{"compound": "ordered Sr₀.₅Ca₀.₅ZrO₃", "space_group": "#44", "method": "SevenNet-l3i5 (machine-learned potential)", "remark": "without LO-TO splitting", "ω_max(Γ) [cm⁻¹]": 767}
{"compound": "ordered GaP₀.₅As₀.₅", "space_group": "#156", "method": "PET-OMat-S (machine-learned potential)", "remark": "without LO-TO splitting", "ω_max(Γ) [cm⁻¹]": 331}
{"compound": "V₂TaTiC₄", "space_group": "#13", "system": "-1.5% (100) biaxial strain", "method": "PBE", "density of states within about 0.4 eV of the Fermi energy [states/eV per atom]": 0.407, "average in-plane normal stress (+ tensile, − compressive) [GPa]": -9.616}
{"compound": "FeNi₃B₃", "space_group": "#9", "method": "PBE", "theoretical bandgap energy [eV]": 0.00}
{"compound": "LiLaTi₂O₆", "space_group": "#121", "method": "BLYP", "remark": "doubtful", "average electron effective mass [m0]": 0.76}
{"compound": "wurtzite boron phosphide", "space_group": "#186", "system": "under uniaxial strain of +3% in the [11-20] direction, other dimensions fixed", "method": "GW (G0W0 from PBE)", "theoretical bandgap energy [eV]": 1.40, "experiment": "unstrained BP (zinc blende, F-43m): band gap 2.0 eV"}
{"compound": "B₂NSb", "space_group": "#115", "method": "PBE", "mass density [g/cm³]": 5.394, "avg. NN distance r_NN [Å]": 1.878, "lattice constant a [Å]": 2.737, "c lattice constant [Å]": 6.467, "⟨d⟩ from the Sb site to its 4 NNs [Å]": 2.737}
{"compound": "RhAuPb₄", "space_group": "#97", "system": "-1% (001) biaxial strain", "method": "PET-OMat-S (machine-learned potential)", "volume per atom [Å^3/atom]": 24.5}